Crystal & Symmetry & Method & Volume [Å³/atom] \\
\hline
Bi3RuMn2O9 & C2/m & DFT-PBEsol & 12.0 \\
Hf3Sn2O10 & R-3m & DFT-PBEsol & 10.7 \\